- IrFe6V in P4/mmm, no. 123: DFT (PBEsol) (remark: doubtful) DOS near E_F (about ±0.4 eV) 0.870 states/eV per atom, spin polarization ratio near the Fermi energy -10.85 %, maximum site-projected spin moment 2.554 Bohr magnetons